Calculated properties

[DD-PBE0 on HSE06 geometries] InGaZnO4 (P2/m, #10), Rh_Ga, Ga and Zn ordered in rows, charge -1, spin 1/2, about Cs symmetry, nucleus: Rh with 5 O at 2.07 to 2.25 Å, part of the defect and with the most spin: Voronoi atomic spin population ρ = 0.811 electrons
[DD-PBE0 on HSE06 geometries] 4H-SiC (P63mc), P on C's site next to interstitial O, 4H polytype, charge 0, spin 1/2, on the quasi-cubic site of C, about C1 symmetry, nucleus: C with 4 Si at 1.84 to 1.89 Å, 1.87 Å from the atom with the most spin (remark: this charge is never the stable one; probably depends on the cell's size; sensitive to the k-mesh): Voronoi atomic spin population ρ = 0.023 electrons
[PBEsol on HSE06 geometries] HfSiO4 (I41/amd), B on Si's site next to F on O's site, charge +1, spin 1/2, about Cs symmetry, nucleus: Hf with 8 O at 2.10 to 2.31 Å, 4.01 Å from the atom with the most spin: Voronoi atomic spin population ρ = 0.002 electrons
[HSE06 hybrid DFT] o-HfO2 (Pca2_1, #29), Al_Hf-F_O associate, charge -1, spin 1/2, on the O site with 3 Hf at a mean 2.10 Å, about C1 symmetry, nucleus: Hf with 7 O at 2.04 to 2.27 Å, 5.94 Å from the atom with the most spin (remark: this charge is never the stable one; the electron may be partly the host's own): Voronoi atomic spin population ρ = 0.004 electrons, d-orbital spin population in the atom's PAW sphere = 0.003 electrons
[DD-PBE0 on HSE06 geometries] alpha-Al2O3, Hf_Al-Mg_Al associate, charge +1, spin 1/2, about C1 symmetry, nucleus: Hf with 6 O at 1.97 to 2.14 Å, part of the defect, 4.34 Å from the atom with the most spin: Voronoi atomic spin population ρ = 0.000 electrons
[PBEsol on HSE06 geometries] ordered Hf0.5Zr0.5O2 (Pc, #7), Si_Hf-Va_O associate, polar orthorhombic phase, Hf and Zr in alternate (001) planes, charge -1, spin 1/2, on the O site with 2 Hf and 1 Zr at a mean 2.11 Å, about C1 symmetry, nucleus: Hf with 6 O at 2.01 to 2.28 Å, 3.29 Å from the atom with the most spin: Voronoi atomic spin population ρ = 0.058 electrons
[DD-PBE0 on HSE06 geometries] c-Si, Au_Si-Se_Si associate, charge +1, spin 1, about C3v symmetry, nucleus: Si with 4 Si at 2.33 to 2.36 Å, 3.74 Å from the atom with the most spin, mean of 3 alike (remark: the ground state is unsure): Voronoi atomic spin population ρ = 0.009 electrons
[DD-PBE0 on HSE06 geometries] hexagonal La2O3, Y_La-Va_O associate, charge -1, spin 1/2, on the O site with 6 La at a mean 2.73 Å, about C1 symmetry, nucleus: La with 7 O at 2.37 to 2.91 Å, 3.73 Å from the atom with the most spin (remark: this charge is never the stable one; the defect's images may have set the spin's place): Voronoi atomic spin population ρ = 0.078 electrons
[DD-PBE0 on HSE06 geometries] monoclinic ZrO2 (P21/c), La on Zr's site next to interstitial H, charge -1, spin 1/2, about C1 symmetry, nucleus: Zr with 7 O at 2.14 to 2.23 Å and 1 H at 2.37 Å, with the most spin (remark: this charge is never the stable one): Voronoi atomic spin population ρ = 0.371 electrons
[r2SCAN on HSE06 geometries] zincblende GaP (F-43m, #216), Te_P-H_i associate, charge +1, spin 1/2, about Cs symmetry, nucleus: Ga with 4 P at 2.36 to 2.62 Å, with the most spin (remark: this charge is never the stable one): Voronoi atomic spin population ρ = 0.248 electrons
[r2SCAN on HSE06 geometries] cubic diamond (C), Sb_C, charge 0, spin 1/2, about C3v symmetry, nucleus: C with 4 C at 1.54 Å, 4.65 Å from the atom with the most spin, mean of 3 alike (remark: the cell is far too small for this state): Voronoi atomic spin population ρ = 0.006 electrons